Computed values

orthorhombic SrPdGe3 (strontium palladium germanide) (No. 42) by r²SCAN → lattice parameter along the a axis 6.337 Å, b 6.335 Å, lattice constant c 10.29 Å, mass density 6.625 g cm⁻³, average nearest-neighbor distance 2.671 Å, average bond length from Ge to its 4 closest atoms 2.621 Å
In3BN4 (P63mc), P substituting for N (site 1 of 2), 1 in 16 by r²SCAN → lattice parameter along the a axis 6.687 Å, lattice constant c 5.402 Å, mean dopant–nearest-neighbour distance 1.996 Å, per-atom volume change ΔV/V0 3.984 %